TiMo3 (Immm) | r²SCAN | mean ε2 of the transitions between bands from 800 to 2500 nm 55.4 | mean absorption of a small sphere in water from 700 to 1350 nm 3.2 μm² per μm³ | mean absorption of a small sphere in water from 400 to 700 nm 10.0 μm² per μm³
Y4CBi2 (I4/mmm) | r2SCAN+rVV10 | mean ε2 of the transitions between bands from 800 to 2500 nm 19.3 | mean absorption of a small sphere in water from 700 to 1350 nm 11.9 μm² per μm³ | mean absorption of a small sphere in water from 400 to 700 nm 11.9 μm² per μm³
HfTi5C4 (C2/m) | r²SCAN | mean ε2 of the transitions between bands from 800 to 2500 nm 33.7 | mean absorption of a small sphere in water from 700 to 1350 nm 6.1 μm² per μm³ | mean absorption of a small sphere in water from 400 to 700 nm 15.1 μm² per μm³
Zr3TaN2 (Cmcm) | r²SCAN | mean ε2 of the transitions between bands from 800 to 2500 nm 23.3 | mean absorption of a small sphere in water from 700 to 1350 nm 7.3 μm² per μm³ | mean absorption of a small sphere in water from 400 to 700 nm 14.9 μm² per μm³
BiNi2O4 (Fd-3m) | r²SCAN | mean ε2 of the transitions between bands from 800 to 2500 nm 7.7 | mean absorption of a small sphere in water from 700 to 1350 nm 10.0 μm² per μm³ | mean absorption of a small sphere in water from 400 to 700 nm 12.5 μm² per μm³
Ba2TaNb4O9 (P4/mmm) | r²SCAN | mean ε2 of the transitions between bands from 800 to 2500 nm 7.5 | mean absorption of a small sphere in water from 700 to 1350 nm 8.3 μm² per μm³ | mean absorption of a small sphere in water from 400 to 700 nm 18.9 μm² per μm³
RhAuBi4 (P2_1/c) | r2SCAN+rVV10 | mean ε2 of the transitions between bands from 800 to 2500 nm 56.4 | mean absorption of a small sphere in water from 700 to 1350 nm 3.08 μm² per μm³ | mean absorption of a small sphere in water from 400 to 700 nm 11.6 μm² per μm³
Nd11Au4In9 (Cmmm) | r²SCAN | mean ε2 of the transitions between bands from 800 to 2500 nm 34.5 | mean absorption of a small sphere in water from 700 to 1350 nm 4.88 μm² per μm³ | mean absorption of a small sphere in water from 400 to 700 nm 14.2 μm² per μm³